When the dissociation of adsorbed SiH2I to adsorbed SiH2 and I on Sc/Si-terminated ScSi(010) (unit cell with c < a < b) is calculated with harmonic transition-state theory on rev-vdW-DF2 (remark: this method missed its lab check on barriers; a bond is so stretched that an adsorbate may be little more than its pieces), the lg(k_fwd/s⁻¹) at 200 °C is 11.5, the lg(k_fwd/s⁻¹) at 300 °C is 11.8 and the lg(k_fwd/s⁻¹) at 400 °C is 12.0.
We ran r²SCAN+rVV10//rev-vdW-DF2 on hydrogen transfer from cyclo[C(CH3)N(CH3)SiHN(CH3)]* to the Ni/Si-terminated NiSi(010) surface (axes b < a < c), giving cyclo[C(CH3)N(CH3)SiN(CH3)]* + H* (remark: the same calculation in rev-vdW-DF2 missed its lab check) and found that its barrier height from the adsorbed reactant to the transition state is 0.91 eV.
When Si–C scission (cluster: Si(OSiH3)(OH)2-CH3, model for: low-k OSG, etchant: aq. NH2O⁻) (3 added explicit waters, c(etchant) = 1 mol/L, along the associative path) is calculated with ωB97M-V/C-PCM//B3LYP-D4 (remark: this method missed its lab check; B3LYP-D4 and ωB97M-V disagree, so the saddle may be misplaced), the ΔG‡ at 25 °C (maximum rise in G from the reactants or any prior minimum) is 148.5 kJ/mol and the log10 of the Eyring rate constant per bond (s⁻¹) at 25 °C and 1 M etchant is -13.2.
We ran r²SCAN on Sn at the coincidence interface of Ru(0001) with Ti(0001) (substituting for Ru 3.2 Å from the interface plane, one solute atom per 1.01 nm², matched at 16:13 surface cells, rotated by 13.9°, Ti strained by 2.2% and 2.2%) (remark: not checked against measurements; an idealized interface, with no sites tried inside the Ti) and found that its impurity segregation energy with respect to the substitutional position in bulk Ru (negative = attractive) is -0.54 eV.
We ran HSE06 on r²SCAN geometries on a Zn atom (bonded to 4 O; 3.82 Å from the defect) at an O vacancy holding one H (charge +1; as H on metal; the missing O was bonded to 1 In, 1 Ga and 2 Zn; nearest metals Ga at 1.8 Å, Zn at 2.0 Å, In at 2.5 Å, Zn at 2.6 Å and Ga at 3.2 Å) in amorphous oxide with a metal composition of In:Ga:Zn = 1:1:4 (remark: such values missed their lab check; a learned potential made the glass) and found that its ⁶⁷Zn quadrupole coupling constant (C_Q) is -27.9 MHz.
We ran HSE06 on r²SCAN geometries on trigermanium tetranitride [P63/m, no. 176] (β-Si3N4 structure, (0001)[-12-10] shear, other stress components relaxed) (remark: on a coarse k-mesh that may miss the band edges) and found that its Eg at the highest stress reached with r2SCAN is 2.76 eV.
We ran HSE on V_O near the a-Al2O3/bixbyite-In2O3(001) interface (3-coordinated site (all Al) in amorphous Al2O3, 4.0 Å away from interface 1) (remark: one site in one model; one charge is only metastable; this method missed its lab check) and found that its E(+1/0) − EV in bixbyite In2O3 is 3.06 eV, its transition level below conduction band of bixbyite In2O3 (+1/0) is -0.46 eV, its (+1/0) charge transition level above the a-Al2O3 VBM is 3.07 eV and its trap depth below the conduction band of amorphous Al2O3, +1/0 transition is 2.37 eV.
When monoclinic (P21/c) HfO2 with Y on 6.25% of the cation sites and compensating vacancies on 1.56% of the O sites (clamped to the polar phase's (001) plane at -1% biaxial strain, in its own lowest orientation, one quasi-random Hf30Y2O63 cell) is calculated with r²SCAN (remark: not checked against measurements), the calculated band-gap energy (counting any defect levels) is 4.11 eV.